crystal & symmetry & method & remark & highest phonon wavenumber at q = 0 (without LO–TO splitting) [cm-1] \\
\hline
Mg3BN3 & P63/mmc & PBEsol & without LO-TO splitting & 1811 \\
AgCu2AlS4 & I-42m & PET-OMat-S (machine-learned potential) & without LO-TO splitting & 417 \\